Simulation summary

When MgCu2 (Fd-3m) is measured, the shear modulus is 36 GPa (Voigt average from measured stiffnesses), the C11 is 123 GPa and the C12 is 71.7 GPa. optB88-vdW gives MgCu₂ Laves phase an isotropic modulus of rigidity of 35.3 GPa, an E_iso of 93.8 GPa, a polycrystalline Poisson's ratio ν of 0.330, an elastic stiffness c11 of 127 GPa, an elastic stiffness c12 of 74.6 GPa and an elastic stiffness c13 of 74.6 GPa.